Computed values

| Crystal | Symmetry | Case | Method | Remark | Result | observed |
|---|---|---|---|---|---|---|
| Ni3Tl2SeS | R3m, No. 160 | - | MACE-MPA-0 (machine-learned potential) | without LO-TO splitting | ω_max(Γ) 346 1/cm | - |
| GeCO4 | I-4, No. 82 | - | r2SCAN | - | optical transition energy (median) 12.06 eV | - |
| Sr3RuFe2Se9 | P-3m1, No. 164 | - | LDA | - | net magnetization 0.32 μB per atom | - |
| CsGeO6I | P312, No. 149 | - | AM05 | - | bulk modulus B_0 53 GPa | - |
| CrN | I4/mmm, No. 139 | - | HSE06 | - | highest spin magnetic moment among all atomic sites 2.681 μ_B | CrN (NaCl type): ordered moment 2.4 μB (for Cr, low temperature, neutron diffraction) |
| RbAlS2 | Ama2 | - | PET-OMat-S+D3(BJ) (machine-learned potential) | - | energy difference ΔE with respect to the Immm phase 15.12 meV/atom | - |
| Zr2Mn6B | Fm-3m, No. 225 | ↑↑↓ | PBEsol | doubtful | net magnetization 0.46 μB per atom | - |
| Sc2IrNi2Pt | P1, No. 1 | - | PBEsol | - | computed band gap 0.00 eV | - |
| TiNb2Si2 | P4/mbm, No. 127 | -2.25% (001) biaxial strain, out-of-plane dimension fixed | PBEsol | - | DOS within ~0.2 eV of E_F 0.269 states/eV per atom; strain energy 24.12 meV/atom; ⟨σ_∥⟩ (tension positive) -11.81 GPa | - |
| AgGaTe2 | I-42d, No. 122 | +1% (001) biaxial strain | MS-PBEl | - | electron band mass 0.05 m_0 | - |
| rock-salt CdS | Fm-3m, No. 225 | - | r2SCANh | - | computed band gap 1.31 eV | CdS (phase not stated): band gap 2.4 eV (bulk macrocrystals) |
| FeIr4In3 | P4/mmm | on the lattice of FeIr4Al3 | PBEsol | - | DOS within ~0.2 eV of E_F 0.780 states/eV per atom; near-E_F spin polarization -70.58 %; Voigt–Reuss–Hill shear modulus 81.30 GPa; Young's modulus E in the Hill approximation 230.0 GPa; elastic stiffness constant C11 650.0 GPa; elastic stiffness constant C12 257.4 GPa | - |
| Ru3CoAgAl4 | Fmm2, No. 42 | +2.4% (001) biaxial strain | HSE06 | - | net magnetization 0.33 μB per atom | - |
| PtAu | Pm-3m | - | MACE-MPA-0 (machine-learned potential) | - | average volume per atom 17.0 Å3/atom | - |
| W2TiSe6 | P-6m2, No. 187 | - | r2SCAN | doubtful: it includes the strain energy of another functional's geometry | ΔH_f -0.77 eV/atom | - |
| NbV5 | Cmmm, No. 65 | - | r2SCAN | - | largest Nb–ligand distance in the first coordination shell 3.097 Å | - |
| CdGa2S2Se2 | P1 | - | r2SCAN+rVV10 | - | ΔH_f -0.82 eV/atom | - |
| Si8Ge3C3Sn2 | Pm, No. 6 | 1.5 GPa | WC | - | DOS within ~0.4 eV of E_F 0.132 states/eV per atom | - |
| C22H12S2 | P21, No. 4 | under +4.5% shear between [010] and [100] | r2SCAN+D3(BJ) | doubtful: this method may have relaxed the cell to another structure than the given one | electron band mass 2.27 m_0 | - |
| Mn2Pt2Ni5 | C2/m, No. 12 | - | MACE-MPA-0 (machine-learned potential) | - | average volume per atom 12.7 Å3/atom | - |
| Zn2GaBiO6 | R3 | - | PBEsol | - | density 7.556 g/cm³; average nearest-neighbor distance 1.993 Å; unit-cell parameter a 5.258 Å; lattice parameter c 13.92 Å; mean distance between the zinc site and the 6 closest atoms 2.137 Å | - |
| FeCoNi4 | P21/m, No. 11 | - | r2SCAN | - | net magnetization 1.26 μB per atom | - |
| Mg3Pd4Hg2 | P-3m1, No. 164 | - | PBEsol | without LO-TO splitting | ω_max(Γ) 278 1/cm | - |
| Pt5Ti2Al7 | Cmmm | - | r2SCAN | - | ΔH_f -0.90 eV/atom | - |
| cubic perovskite SrNbO3 | - | - | optB86b-vdW | - | DOS within ~0.2 eV of E_F 0.251 states/eV per atom | - |
| Ni3ZnO7 | R-3, No. 148 | +2% (0001) biaxial strain, out-of-plane dimension fixed | OFR2 | - | computed direct band gap 0.990 eV | - |
| C3H5N9 | P-1, No. 2 | +2% (001) biaxial strain | HSE06+D3 | - | unit-cell parameter a 4.986 Å; unit-cell parameter b 5.998 Å; lattice parameter c 11.89 Å; density 1.623 g/cm³; average nearest-neighbor distance 1.185 Å; d_min(N–first shell) 1.016 Å | - |
| C18H12ClN3O3 | P-1 | - | HSE06+D3 | - | computed direct band gap 3.123 eV | - |
| BaCa2ZnSi2O8 | P-3m1 | - | r2SCAN | doubtful | hole effective mass (harmonic mean over directions) 2.234 m_0 | - |
| CaFeOTe | P21/m, No. 11 | - | HSE06 | - | highest spin magnetic moment among all atomic sites 3.533 μ_B | - |
| MoIrAu | P21/m, No. 11 | keeping the MoIrNi lattice | MACE-MPA-0 (machine-learned potential) | - | bulk modulus B_0 546 GPa | - |
| MgPbMo2O8 | I-4, No. 82 | - | HSE06 | - | electron band mass 1.33 m_0 | - |